{"compound": "Si dangling bond (backed by three Si) with added SH near the interface of SiO2 on Si0.75Ge0.25(001) strained to Si", "system": "at a depth of 0.8 Å in the Si0.75Ge0.25 from interface 2", "method": "r2SCAN", "remark": "one site in one model; shallow levels aren't counted; a lower structure may be missing; its depth differs with its charge", "stable charge state across the Si0.75Ge0.25 band gap [e]": 0.00}
{"compound": "In on Si's site near the interface of pseudomorphic Si0.75Ge0.25 on Si(001)", "system": "d = 2.0 Å into Si from interface 1, 4 bonded Si neighbours", "method": "HISS", "remark": "one site in one model; shallow levels aren't counted", "stable charge state across the Si0.75Ge0.25 band gap [e]": -1}